We ran r2SCAN on IrAlSi6 in R-3 and found that its calculated min. direct gap is 1.13 eV. When chalcopyrite InGaP₂ in I-42d (bands: hse06, direction: fastest, kelvin: 300, field: 100, length: 50, height: 0.17) is calculated with ensemble Monte Carlo (on r2SCAN's valleys corrected by HSE06, with an input set by hand) (remark: with an input chosen by hand), the electron peak velocity v_peak is 1.27 10⁷ cm/s, the field E at which electron vd reaches 90% of v_max is 5.6 kV/cm, the electron drift velocity reduction from E_peak to 2E_peak is 14 %, the electron drift velocity vd at E = 100 kV/cm is 0.97 10⁷ cm/s, the mean electron energy ⟨E⟩ (F = 100 kV/cm) is 0.367 eV and the mean electron velocity over the first 50 nm of travel (E = 100 kV/cm) is 2.12 10⁷ cm/s. When K₅MnZrTaO₅F₆ in P4/nmm is calculated with r2SCAN+U+rVV10, the mean atomic volume is 15 Å^3/atom. When Cs₃Lu₂Ge₃TaTeO₁₆ in Cm is calculated with r2SCANh, the magnetic moment per atom is 0.0 μ_B/atom. We ran Meep, on r2SCAN+rVV10 on TaAlB₄ in P6/mmm and found that its dense L/S contrast of the mask is 98.5 % and its two-pitch best-focus delta of the mask is 6.1 nm. When Sc₃S₄ in I4/mmm is calculated with r2SCAN+rVV10, for its lowest face, the surface energy γ is 0.68 J/m² and the electron work function is 3.73 eV. When the (0 0 1) surface plane of AgGe₂AsP₂ in Cmc2₁ is calculated with r2SCAN+rVV10 (remark: may be polar), the surface energy is 0.9 J/m². We ran HSE06 on RaHfSe₃ in C2/m and found that its calculated min. direct gap is 0.57 eV and its calculated band gap with SOC is 0.38 eV. When Ca6Ta7N14 in R-3 is calculated with PBEsol, the magnetic moment per atom is 0.0 μ_B/atom. When Pt₃Te₄ in P-3m1 is calculated with r2SCAN+rVV10, the density is 10.52 g/cm³, the energy above the lowest-energy combination of other phases is 24 meV per atom, the cohesive energy is 4.44 eV/atom and the DOS at the Fermi level is 0.30 per eV per atom. When RuAl₂ in I4/mmm is calculated with r2SCAN, the density is 6.26 g/cm³, the energy above the lowest-energy combination of other phases is 20 meV per atom, the cohesive energy is 5.24 eV/atom and the DOS at the Fermi level is 0.04 per eV per atom. In the lab, RuAl2 (Fddd) shows a density of 6.206 g/cm³ (X-ray). When K₅AlO₄ in Pca2₁ is calculated with HSE06, the calculated min. direct gap is 3.77 eV. When Cu₃HfTa₃O₁₁ in R-3c is calculated with r2SCAN+U, the magnetic moment per atom is 0.0 μ_B/atom. When YAg₃OBr₃Cl in P4/nmm is calculated with r2SCAN, the density is 5.78 g/cm³, the energy above the lowest-energy combination of other phases is 45 meV per atom and the cohesive energy is 3.72 eV/atom. When Ti₆IrNbO₁₆ in C2/m is calculated with r2SCAN, the density is 5.39 g/cm³, the energy above the lowest-energy combination of other phases is 32 meV per atom and the cohesive energy is 6.60 eV/atom. We ran r2SCAN+rVV10 on Sc2SnSe4 in Pnma and found that its density is 5.14 g/cm³, its energy above the lowest-energy combination of other phases is 33 meV per atom and its cohesive energy is 4.76 eV/atom. We ran strained cells' stresses (r2SCAN+rVV10) on Zn2AuInTe4 in Pc (temperature: 300, bands: hse06, carriers: electrons, doping: 19) and found that its longitudinal elastic constant cl (input to AMSET) is 78 GPa. We ran r2SCAN on Ag2Al7 in P-31m and found that its B0 is 96 GPa. When RuBr₂ in P-3m1 is calculated with rev-vdW-DF2, the formation enthalpy is -0.1 eV/atom. We ran r2SCAN on HfIr3B4 in P63/m and found that its magnetic moment per atom is 0.0 μ_B/atom. We ran r2SCAN on HfTa₄AlGe₂ in I4/mcm and found that its shear modulus μ is 115 GPa and its Young's modulus E is 287 GPa. When Ti₃SnN in Cmcm is calculated with r2SCAN, the formation enthalpy is -1.1 eV/atom. We ran r2SCAN+rVV10 on ZnGa₄P₄S in R3m and found that its magnetic moment per atom is 0.0 μ_B/atom. When RaThHg₂Pb₂ in P-6m2 is calculated with PBEsol, the shear modulus μ is 22 GPa and the Young's modulus E is 57 GPa.